DFT results

reaction Al(N(CH3)2)2(dmap)* → Al(N(CH3)2)(dmap)* + N(CH3)2* on Al/Cu-terminated η2-CuAl(001) (axes b < c < a), dmap: 1-dimethylamino-2-propoxide by r²SCAN+rVV10//rev-vdW-DF2 (remark: this method puts whole depositions too far uphill) => reaction energy E$_{rxn}$, non-interacting separate adsorbates 0.41 eV
reaction MoHCp2Cl* → MoCp2Cl* + H* on Mo(110) by RPBE//rev-vdW-DF2 (remark: this method puts whole depositions too far uphill; an adsorbate's ring lies on the surface, and has nearly left its metal) => reaction energy E$_{rxn}$, non-interacting separate adsorbates -0.06 eV
the reaction CHC* → CH* + C* on Al-terminated NiAl(100) by r²SCAN+rVV10//rev-vdW-DF2 (remark: not checked against measurements) => reaction energy E$_{rxn}$, non-interacting separate adsorbates -0.91 eV
fragmentation Ta(CH$_{3}$OH)(CH$_{3}$O)$_{4}$(NH$_{2}$)(a) → Ta(CH$_{3}$O)$_{4}$(NH$_{2}$)(a) + CH$_{3}$OH(a) on (10-11)-oriented ε-TaN with nitrogen termination by r²SCAN+rVV10//rev-vdW-DF2 (remark: this method puts whole depositions too far uphill; a bond is so stretched that an adsorbate may be little more than its pieces) => reaction energy E$_{rxn}$, non-interacting separate adsorbates -1.38 eV
NH$_{3}$* dissociation to NH$_{2}$* + H* on CO/Ir(111) with 7.8 CO species/nm², slab area 1.03 × 10⁻¹⁴ cm² per cell by r²SCAN+rVV10//rev-vdW-DF2 (remark: not checked against measurements; the layer rearranges into a higher form than its reference, and a lower one may exist) => reaction energy E$_{rxn}$, non-interacting separate adsorbates 0.36 eV
hydroxylated β-Ga2O3(010), with 5.8 terminal OH and 5.8 bridging OH per nm², reaction O-In(NMe2)2* + H2O → O-In(NMe2)(OH)* + HNMe2 (co-reactant's ligand exchange; following O-H* + In(NMe2)3 → O-In(NMe2)2* + HNMe2; the grafted In is bonded to one O and two OH of the surface), 1.37 nm² cell by rev-vdW-DF2//r²SCAN+rVV10 (remark: not checked against measurements; other bonds change too) => reaction energy from separated reactants to separated products -0.03 eV, energy cost of desorbing the gaseous product from the surface 1.04 eV
non-crystalline GeO$_{2}$, reaction Ge-O + HBr → Ge-Br + H-O of one molecule with one Ge-O bond, averaged over 3 representative bonds by rev-vdW-DF2 on r²SCAN+rVV10 geometries (remark: the same calculation in r2SCAN+rVV10 missed its lab check on reaction energies; a learned potential made the glass; at some sites the attacked bond doesn't fully break) => E(product) − E(empty glass) − E(free molecule) 0.35 eV
the reaction Hf(NH3)Cp2Cl* → Hf(NH2)Cp2Cl* + H* on Hf/N-terminated HfN(100) by optB88-vdW//rev-vdW-DF2 (remark: this method puts whole depositions too far uphill) => reaction energy E$_{rxn}$, non-interacting separate adsorbates -2.59 eV
non-crystalline Si$_{2}$N$_{2}$O, reaction Si-N + H2S → Si-SH + H-N of one molecule with one Si-N bond, minimum from a search over such bonds by rev-vdW-DF2 on r²SCAN+rVV10 geometries (remark: the same calculation in r2SCAN+rVV10 missed its lab check on reaction energies; a learned potential made the glass) => E(product) − E(empty glass) − E(free molecule) -0.54 eV
otherwise H-covered Si(001)-2×1, reaction Ga(CH3)2* + H* → GaCH3* + CH4(g) (elimination from an adsorbed fragment; the group's CH3 leaves with the other site's H, and its Ga atom bonds to that site) at neighbouring atoms of two dimers in one row (Si-Ga(CH3)2 and Si-H), 2.36 nm² cell by rev-vdW-DF2//r²SCAN+rVV10 (remark: not checked against measurements) => energy of reaction including desorption of the gaseous product 0.30 eV, reaction energy with the products still adsorbed 0.18 eV, ΔE for desorption of the volatile product 0.12 eV
amorphous HfSiO4, reaction Hf-O + HBr → Hf-Br + H-O of one molecule with one Hf-O bond, mean over 3 typical bonds by PBE0-D3(BJ) on r²SCAN+rVV10 geometries (remark: the same calculation in r2SCAN+rVV10 missed its lab check on reaction energies; a learned potential made the glass; the search is unsure in glasses with a metal; many such bonds gave no path; at some sites the attacked bond doesn't fully break) => E(product) − E(empty glass) − E(free molecule) 0.77 eV
Ge(111) covered by 1 ML Br (one per top Ge atom), etch step (*Ge)2GeBr2 + H2O(g) → (*Ge)GeBr2(OH) + *GeH (H2O breaking the Ge-Ge back bond; once the site has reacted with 1 Br2), periodic surface cell, 1.25 nm² in area by RPBE//r²SCAN+rVV10 (remark: not checked against measurements; an adsorbed atom starts beneath the surface; includes the strain of a crowded layer; other bonds change too) => reaction energy ΔE$_{r}$ from the isolated reactants to the product -3.37 eV
amorphous LaAlO3, reaction Al-O + H2O → Al-OH + H-O of one molecule with one Al-O bond, at one 1.73 Å bond picked as typical, with the attacked Al bonded to 4 O, and the leaving O to 2 Al and 2 La at angles of 84°, 118° and 131° to the bond by r²SCAN on r²SCAN+rVV10 geometries (remark: the same calculation in r2SCAN+rVV10 missed its lab check on reaction energies; a learned potential made the glass; other bonds change too; the search is unsure in glasses with a metal; the attacked bond doesn't fully break) => E(product) − E(empty glass) − E(free molecule) 1.12 eV
the reaction CH2C(C)CH* → CH2CC* + CH* on Al/Ru-terminated RuAl(110) by RPBE//rev-vdW-DF2 (remark: not checked against measurements) => reaction energy E$_{rxn}$, non-interacting separate adsorbates -0.52 eV
hydroxylated α-Al$_{2}$O$_{3}$ substrate, (0001) face, bridging OH site density 15.3 nm⁻², reaction O-AlMe(OiPr)* + OH → O-Al(OH)(OiPr)* + Me (ligand's substitution by a radical; following O-H* + AlMe2(OiPr) → O-AlMe(OiPr)* + CH4; the grafted Al is bonded to one O and one OH of the surface), slab model with a 1.37 nm² lateral cell by HSE06-D3(BJ)//r²SCAN+rVV10 (remark: not checked against measurements) => reaction energy from separated reactants to separated products -1.93 eV, E(adsorbed products) − E(separated reactants), before desorption -2.24 eV, energy cost of desorbing the gaseous product from the surface 0.30 eV
decomposition of surface-bound SiH$_{2}$F$_{2}$ to surface-bound SiHF$_{2}$ and H on Si-terminated ZrSi$_{2}$(021) (c < a < b) by r²SCAN+rVV10//rev-vdW-DF2 (remark: not checked against measurements) => reaction energy E$_{rxn}$, non-interacting separate adsorbates -1.29 eV
non-crystalline SrTiO$_{3}$, reaction Ti-O + H2 → Ti-H + H-O of one molecule with one Ti-O bond, single representative site, bond length 1.74 Å, nearest neighbors 5 O for the attacked Ti and 1 Ti and 3 Sr for the leaving O, whose other bonds lie at 111°, 127° and 142° to the breaking bond by PBE0-D3(BJ) on r²SCAN+rVV10 geometries (remark: the same calculation in r2SCAN+rVV10 missed its lab check on reaction energies; a learned potential made the glass; other bonds change too; the search is unsure in glasses with a metal; reducing the cations instead may be far more favourable; the attacked bond doesn't fully break) => E(product) − E(empty glass) − E(free molecule) 0.58 eV
the reaction CH3OH* → CH2OH* + H* on Rh(111) precovered with 11.9 F per nm², 1.01 nm² cell by rev-vdW-DF2 (remark: not checked against measurements; includes a transfer of charge that depends on the cell, and is probably overstated) => reaction energy E$_{rxn}$, non-interacting separate adsorbates 0.37 eV
surface reaction MoCl$_{4}$* + Si* → MoCl$_{3}$* + SiCl* on the Si-terminated Mo$_{5}$Si$_{3}$(110) surface by rev-vdW-DF2 (remark: this method puts whole depositions too far uphill; a bond is so stretched that an adsorbate may be little more than its pieces) => reaction energy E$_{rxn}$, non-interacting separate adsorbates -1.21 eV
m-HfO$_{2}$(-111) surface with mixed hydroxylation, 2.3 bridging and 2.3 terminal OH per nm², reaction O-H* + O-Hf(OtBu)3* → (O)2Hf(OtBu)2* + tBuOH (later ligand exchange; following O-H* + Hf(OtBu)4 → O-Hf(OtBu)3* + tBuOH; the grafted Hf is bonded to two O of the surface), slab model with a 1.31 nm² lateral cell by RPBE//r²SCAN+rVV10 (remark: not checked against measurements; may be largely strain; other bonds change too) => energy change of reaction, final state = separated products 0.57 eV, energy cost of desorbing the gaseous product from the surface -0.55 eV
reaction Ni(iPr-amd)* → Ni(CH3CH(CH3)NC(CH3)NC(CH3)CH3)* + H* on Al-terminated Ni2Al3(10-11), iPr-amd: N,N'-diisopropylacetamidinate by r²SCAN+rVV10//rev-vdW-DF2 (remark: this method puts whole depositions too far uphill) => reaction energy E$_{rxn}$, non-interacting separate adsorbates -0.17 eV
non-crystalline MgSiO$_{3}$, reaction Mg-O + HCl → Mg-Cl + H-O of one molecule with one Mg-O bond, averaged over 3 representative bonds by rev-vdW-DF2 on r²SCAN+rVV10 geometries (remark: the same calculation in r2SCAN+rVV10 missed its lab check on reaction energies; a learned potential made the glass; the search is unsure in glasses with a metal; many such bonds gave no path; includes a settling of the glass itself; at some sites it includes a lasting rearrangement of the glass; at some sites it includes a settling of the glass itself) => E(product) − E(empty glass) − E(free molecule) 0.47 eV
reaction Zr(CH3CH(CH2)CH3)Cp2Cl* → Zr(CH3C(CH2)CH3)Cp2Cl* + H* on Al-terminated D023-ZrAl3(110) by rev-vdW-DF2 (remark: this method puts whole depositions too far uphill) => reaction energy E$_{rxn}$, non-interacting separate adsorbates 0.02 eV
the reaction SiBrI3* → SiBrI2* + I* on Mo/Si-terminated tetragonal MoSi2(110) by r²SCAN+rVV10//rev-vdW-DF2 (remark: not checked against measurements) => reaction energy E$_{rxn}$, non-interacting separate adsorbates -0.85 eV
decomposition of chemisorbed or physisorbed N(CH$_{3}$)$_{2}$ to surface-bound CH$_{3}$NCH$_{2}$ and H on Si/Ti-terminated Ti$_{5}$Si$_{3}$(0001) by optB88-vdW//rev-vdW-DF2 (remark: not checked against measurements; the program warned about an electronic state) => reaction energy E$_{rxn}$, non-interacting separate adsorbates -1.24 eV
H elimination from cyclo[CH$_{2}$CH$_{2}$CH$_{2}$CHCHCH]* on Pt(111) to give chd* + H*, chd: 1,3-cyclohexadiene by rev-vdW-DF2 (remark: not checked against measurements) => reaction energy E$_{rxn}$, non-interacting separate adsorbates -0.15 eV
reaction Me-amd* → CH3CNCH3* + CH3N* on Sc/Si-terminated ScSi(010) (axes c < a < b), Me-amd: N,N'-dimethylacetamidinate by RPBE//rev-vdW-DF2 (remark: not checked against measurements) => reaction energy E$_{rxn}$, non-interacting separate adsorbates 0.98 eV
Re(0001) with 3.8×10¹⁴ Cl/cm² on its terrace, etch step *ReCl2 + *Cl → ReCl3(g) (the Re is an adatom, and takes Cl from the terrace), periodic surface cell, 1.05 nm² in area by rev-vdW-DF2//r²SCAN+rVV10 (remark: not checked against measurements) => surface reaction energy before product desorption 0.78 eV
hydroxyl-covered monoclinic ZrO$_{2}$(001) bearing 7.5 μ-OH per nm², etch step HBr(g) → Br (on 1 Zr) + H (on 1 O) (HBr splitting its H-Br bond, starting over Zr and O), simulation box with 1.07 nm² in-plane area by RPBE//r²SCAN+rVV10 (remark: not checked against measurements) => energy of the product state with respect to the non-interacting reactants -0.68 eV
the reaction SiCH2CHCH2* → CH2CHCH2* + Si* on Co/Si-terminated CoSi2(110) by optB88-vdW//rev-vdW-DF2 (remark: not checked against measurements) => reaction energy E$_{rxn}$, non-interacting separate adsorbates 0.10 eV
amorphous Zr2Al2O7, reaction Zr-O + NH3 → Zr-NH2 + H-O of one molecule with one Zr-O bond, at one 2.03 Å bond picked for a low transition state and for a low product, with the attacked Zr bonded to 7 O, and the leaving O to 1 Al and 2 Zr at angles of 104° and 129° to the bond by rev-vdW-DF2 on r²SCAN+rVV10 geometries (remark: the same calculation in r2SCAN+rVV10 missed its lab check on reaction energies; a learned potential made the glass; other bonds change too; the search is unsure in glasses with a metal; the attacked bond doesn't fully break) => E(product) − E(empty glass) − E(free molecule) 0.78 eV
otherwise clean Si(001)-2×1, reaction CH3* + H* → CH4(g) (recombinative desorption) at facing atoms of two dimer rows (Si-CH3 and Ge-H), 2.36 nm² cell by HSE06-D3(BJ)//r²SCAN+rVV10 (remark: not checked against measurements; a bare dimer is flat rather than buckled in some state; a structure isn't fully relaxed) => reaction energy with the products still adsorbed 1.59 eV